{"compound": "AgAlSeS", "space_group": "I212121", "method": "r²SCAN", "remark": "doubtful: it includes the strain energy of another functional's geometry", "enthalpy of mixing ΔH_mix from the I-42d end members AgAlSe2 and AgAlS2 [meV per atom]": 4.746}